{"compound": "HgCd2S2Se", "space_group": "R3m, no. 160", "method": "DFT-LDA", "frequency of the lowest Γ-point optical mode (negative values denote imaginary frequencies) [cm^-1]": 25.51}
{"compound": "PbSnTeSe", "space_group": "P21/m, no. 11", "method": "r2SCAN meta-GGA", "density ρ [g/cm³]": 7.145, "mean nearest-neighbour (NN) spacing [angstrom]": 3.057, "length of lattice vector a [angstrom]": 7.676, "b-axis length [angstrom]": 4.439, "c [angstrom]": 7.705, "angle between the a and c axes of the conventional cell [degrees]": 109.5}
{"compound": "Ga3Al2P2Sb3", "space_group": "R3m, no. 160", "method": "r2SCAN+SOC", "ΔHf [eV/atom]": -0.35}
{"compound": "Al2PAs", "space_group": "R3m", "method": "PET-MAD-S 1.6+D3(BJ) (machine-learned potential)", "Hill-averaged shear modulus GH [GPa]": 43.75, "aggregate Young's modulus Y (VRH) [GPa]": 110.0, "C11 [GPa]": 142.7, "C12 [GPa]": 46.31, "C13 [GPa]": 36.96, "C33 [GPa]": 153.2}
{"compound": "InGa2P3", "space_group": "I-4m2", "system": "-2.4% biaxial strain in the (001) plane", "method": "GFN1-xTB (tight binding)", "atomic volume [Å3/atom]": 22.9}
{"compound": "BaTiTa2O8", "space_group": "C2/m, no. 12", "method": "DFT (PBEsol)", "Debye temperature ΘD from the average sound velocity [K]": 280.7}
{"compound": "WRh3", "space_group": "P63/mmc", "method": "PET-OMat-S (machine-learned potential)", "maximum zone-centre phonon frequency ω_max of the modelled cell [cm^-1]": 264.8}
{"compound": "Hf2SeS", "space_group": "Imma, no. 74", "method": "DFT (PBEsol)", "Debye temperature ΘD from the average sound velocity [K]": 316.1}
{"compound": "Mg2Pt", "space_group": "I4/mcm, no. 140", "system": "on the lattice of Mg2Ni", "method": "r2SCAN meta-GGA", "ρab (phonon-limited, 300 K) [uOhm cm]": 8.212, "c-axis resistivity due to electron-phonon scattering at 300 K [uOhm cm]": 12.23, "λep": 0.156, "electronic mean free path at T = 300 K [nm]": 21.51}
{"compound": "Mg3Zn3SSe2Te3", "space_group": "Pm, no. 6", "method": "PBEsol+D3(BJ)", "remark": "doubtful: it includes the strain energy of another functional's geometry", "energy of mixing ΔE_mix (reference states: Zn6SSe2Te3 and Mg6SSe2Te3, both in space group Pm) [meV per atom]": 17.31}
{"compound": "SrCaSn2N4", "space_group": "P4mm, no. 99", "method": "r2SCAN+D3(BJ)-ATM", "atomic volume [Å3/atom]": 16.0}
{"compound": "Cs4GaBr5", "space_group": "I4, no. 79", "method": "r2SCAN meta-GGA", "remark": "doubtful", "harmonic mean of the directional hole effective masses [mₑ]": 2.768}
{"compound": "NiAgCu3Al2", "space_group": "Cm, no. 8", "method": "AM05", "average DOS within approximately ±0.4 eV of the Fermi level [states/eV per atom]": 0.317}
{"compound": "Hf2TiVN2", "space_group": "Pm, no. 6", "method": "DFT (PBEsol)", "longitudinal wave speed cL in a polycrystal [km s⁻¹]": 5.971, "transverse sound velocity vt of the polycrystalline aggregate [km s⁻¹]": 3.369, "Debye temperature ΘD from the average sound velocity [K]": 474.1}
{"compound": "Pb3Sn2HgTe6", "space_group": "C2/m, no. 12", "method": "MACE-MPA-0 (machine-learned potential)", "ΔHf [eV/atom]": -0.32}
{"compound": "Hf2TiSe6", "space_group": "R-3", "system": "+3% biaxial strain in the (0001) plane, other dimensions held", "method": "HSE06+D3(BJ)", "calculated electronic band gap [eV]": 0.62}